Calculated properties

Task: estimate the DD-RSH-CAM result for a neutral osmium-on-lithium antisite (OsLi) (6-fold site) in Li4OsH6 (lithium osmium hydride) (#167) (cell size N_atoms = 44).
Answer: theoretical gap between the highest occupied and lowest unoccupied levels 2.262 eV, net spin magnetisation per cell 1 Bohr magnetons and largest single-site spin moment (m_max) 0.675 Bohr magnetons

Q: What does SevenNet-0 (machine-learned potential) give for the (11-20) facet of Ca-Pd-Zn-Ga compound CaPdZnGa (#160) (4.3 Å slab)?
A: The surface energy per unit area is 0.8 J/m2.

Q: What does rVV10 give for a two-dimensional crystal of GaSF (#160) (1-layer slab)?
A: The harmonic average of the effective mass of holes over crystal directions is 0.380 m_e.

Q: What does HSE06 give for La4Co3NiO10 (lanthanum cobalt nickel oxide) (#2)?
A: The net magnetic moment μ is 0.4 μB/atom.

Task: estimate the r2SCAN result for a zirconium-for-zinc substitution (ZrZn) in stannite Cu2ZnSnS4 (on 1 of 4 sublattice sites).
Answer: a 5.501 Å, lattice constant c 10.81 Å, average of the 4 shortest interatomic distances from the doping site 2.429 Å and ΔV_atom/V_atom 3.270 %

Q: What does PBEsol give for a carbon-for-nitrogen substitution (CN) (6-fold site) in Mg3BN3 (#123) (on 1 of 24 sublattice sites)?
A: The net spin magnetisation per cell is 1.074 Bohr magnetons and the largest single-site spin moment (m_max) is 0.404 Bohr magnetons.

Task: estimate the MS2 result for a neutral manganese-on-palladium antisite (MnPd) in SrPdMnGe2 (strontium palladium manganese germanide) (#119) (pure-element reservoirs, 25-atom supercell) (remark: doubtful: it includes the strain energy of another functional's geometry).
Answer: formation energy 1.2 eV

Task: estimate the LDA result for a neutral fluorine-site vacancy (VF) (next to 2 Y) in ordered Na0.5Li0.5YF4 (#63) (cell size N_atoms = 24).
Answer: theoretical max. energy gap near E_F 5.483 eV and theoretical gap between the highest occupied and lowest unoccupied levels 0.043 eV

Task: estimate the HSE06 result for the (0001) facet of Ti-Al compound Ti4Al3 (#176) (6.7 Å slab) (remark: doubtful: it includes the strain energy of another functional's geometry).
Answer: surface energy per unit area 2.0 J/m2

Q: What does LDA give for a neutral Ga-on-Zr antisite in Zr2GaSb3 (P-4m2) (24-atom cell, from the pure elements) (remark: doubtful: it includes the strain energy of another functional's geometry)?
A: The formation energy is 3.3 eV.

Task: estimate the LDA result for the (110) ordered Sn0.25Si0.25Ge0.5 surface (#44) (H-terminated 7.8 Å slab).
Answer: electron affinity (EA) 3.5 eV

Task: estimate the r2SCAN result for a neutral gold-on-copper antisite (AuCu) (next to 1 Cu, 1 In and 6 Sn) in Au-Cu-In-Sn compound Au2Cu3InSn6 (#8) (cell size N_atoms = 36).
Answer: D(E) averaged from about 0.4 eV below to about 0.4 eV above E_F 0.335 states/eV per atom

Task: estimate the HSE06+D3 result for a two-dimensional crystal of ordered ReS0.5Se1.5 (#2) (2-layer-thick film).
Answer: electron affinity (EA) 3.9 eV

Task: estimate the HSE06 result for a (010)-oriented slab of Cs4RuO4 (cesium ruthenium oxide) (slab thickness of about 13 Å, surface indexed in the ordered cell).
Answer: ionization potential (IP) 4.0 eV

Q: What does r2SCAN+SOC give for the (10-10) facet of Th-Pt-In compound ThPtIn (#189) (19.5 Å slab)?
A: The D(E) averaged from about 0.2 eV below to about 0.2 eV above E_F is 0.589 states/eV per atom.

Task: estimate the PET-OMat-S (machine-learned potential) result for Ca2Mg3Pd (R-3m).
Answer: E_f -0.3 eV atom⁻¹